Calculated properties

r2SCAN+SOC gives the (11-20) BaCuBi surface (P-6m2) (4.6 Å film) a surface energy of 0.60 J/m².
BEEF-vdW gives the (110) NiAg8 surface (I4/mmm) (18.0 Å film) a work function of 4.49 eV.
PBEsol+DMFT predicts that ZrIrCo4 (F-43m) has a largest lasting moment of a d shell in the paramagnet of 0.720 μB and a largest instantaneous moment of a d shell of 1.581 μB.
r2SCAN+rVV10 gives Se8TeO3 (C2) a volume of 24.0 Å³ per atom.
OFR2 predicts that RuIr2Si2 (P-3m1) (remark: doubtful: it includes the strain energy of another functional's geometry) has an energy of formation of -0.53 eV per atom.
r²SCAN gives a neutral Au-on-Ca antisite (next to 4 Au, 8 Ca and 1 Sr) in SrCa2Au (P4mm) (32-atom cell) a density of states within about 0.4 eV of the Fermi level of 0.814 states/eV per atom.
SG4 gives the (010) LaNi2Al5 surface (Immm) (14.0 Å film) (remark: doubtful: it includes the strain energy of another functional's geometry) a surface energy of 1.79 J/m².
r²SCAN gives a neutral vacancy on the Ti sublattice (next to 1 Ir, 4 Rh and 9 Ti) in Ti4IrRh (P4/mmm) (24-atom cell) a mean outward shift of the defect site's first shell of neighbours of -0.025 Å and a largest shift of a host atom of 0.076 Å.
EAM (force field) gives Fe4Co3Ni9 (P-4m2) a shear modulus (Hill average) of 65.15 GPa, a Young's modulus (Hill average) of 172.1 GPa, an elastic constant C11 of 197.8 GPa, an elastic constant C12 of 140.7 GPa, an elastic constant C13 of 140.7 GPa and an elastic constant C33 of 197.9 GPa.
PET-OMAD-S (machine-learned potential) predicts that S-site Cl (site 5 of 8) in TaNb2WS8 (R3m) (1 in 24) (remark: doubtful: it includes the strain energy of another functional's geometry) has a substitution energy of -0.58 eV.
PBEsol gives MgAlGaGeN4 (Ima2) a median energy of the optical transitions of 7.164 eV and an energy of mixing from MgGa2GeN4 and MgAl2GeN4 in the Amm2 structure of 0.440 meV/atom.
PET-OMat-S (machine-learned potential) predicts that Co substituting for Ru (next to 4 Al and 4 Ti) in Ti2Ru3IrAl2 (P4/mmm) (1 in 12) has a substitution energy of 0.43 eV.
r²SCAN gives TaWMo2 (P4/mmm) a density of states within about 0.4 eV of the Fermi level of 0.448 states/eV per atom.
optB88-vdW gives Se-site Sb (next to 2 Hf and 1 Ti) in Hf3TiS5Se3 (Cm) (1 in 9) (remark: doubtful: it includes the strain energy of another functional's geometry) a substitution energy of 2.41 eV.
HSE06 gives O-site S in CaTiO3 (R-3) (1 in 24) a calculated widest gap near the Fermi level of 4.402 eV and a calculated gap between filled and empty levels of 4.402 eV. When undoped CaTiO3 (Pnma) is measured, the band gap is 3.4 eV (ceramic, approximate).
r2SCAN-L predicts that Ca4SnP (P4/mmm) has a density of states within about 0.4 eV of the Fermi level of 0.380 states/eV per atom.
r²SCAN gives a neutral Sn-on-Pd antisite in Sc3Pd2NiSn3 (P-62m) (27-atom cell) a density of states within about 0.4 eV of the Fermi level of 0.445 states/eV per atom.
r²SCAN predicts that a film with its surfaces parallel to the (010) planes of NbW (about 11 Å thick ({100} on the underlying cubic axes), with Ta for the outermost W) has a density of states within about 0.2 eV of the Fermi level of 1.040 states/eV per atom.
optPBE-vdW gives beta-LiSn (remark: doubtful: it includes the strain energy of another functional's geometry) an energy of formation of -0.33 eV per atom. Measurements on LiSn (ζ) find a formation enthalpy of -70.2 kJ/mol.
HSE06 gives the (11-20) SrCa2N2 surface (P-3m1) (9.8 Å film) a calculated band gap of 1.34 eV.
HSE06 gives a film with its surfaces parallel to the (11-20) planes of RuAgCu2 (about 8 Å thick) (remark: doubtful) a largest spin moment on one atom of 1.438 μB.
r²SCAN predicts that a neutral vacancy on the In sublattice (site 4 of 4) in In4Ga2P3Sb3 (P1) (36-atom cell) has a density of states within about 0.4 eV of the Fermi level of 0.223 states/eV per atom.
LDA predicts that a film with its surfaces parallel to the (100) planes of RhPt5 (about 10 Å thick, with Ir for the outermost Pt) has a density of states within about 0.2 eV of the Fermi level of 1.684 states/eV per atom.
LDA predicts that the (10-11) Au4InGa2 surface (R-3m) (7.3 Å film) has a work function of 4.80 eV.
HSE06 gives Ti-site Mg (13-fold site) in ZrTi3Ru2 (P4/mmm) (1 in 12) (remark: doubtful: it includes the strain energy of another functional's geometry) a substitution energy of 0.71 eV.
PBEsol gives the (100) Ir4Co5 surface (I4/mmm) (7.7 Å film) a density of states within about 0.2 eV of the Fermi level of 1.363 states/eV per atom, a spin polarisation near the Fermi level of -12.39 % and a largest spin moment on one atom of 1.914 μB.
HSE06 predicts that the (100) Sc3Pd7 surface (C2/m) (21.1 Å film) has a work function of 3.66 eV.
MACE-MPA-0 (machine-learned potential) gives MgTiAu4 (Cmmm) a lowest optical phonon at the zone centre (negative if imaginary) of 36.09 cm⁻¹.
HSE06 gives S-site C in hawleyite (CdS) (1 in 16) (remark: doubtful: it includes the strain energy of another functional's geometry) a substitution energy of 7.15 eV.
r2SCAN-L gives Rb2LiHgF6 (Fm-3m) an energy of formation of -2.28 eV per atom.
r2SCAN+rVV10 gives S-site Bi (site 1 of 3) in BeLa3AlS7 (P63) (1 in 28) a calculated widest gap near the Fermi level of 1.265 eV and a calculated gap between filled and empty levels of 0.000 eV.
PBEsol gives the (001) Ni5Ga6 surface (Immm) (17.8 Å film) a work function of 4.73 eV.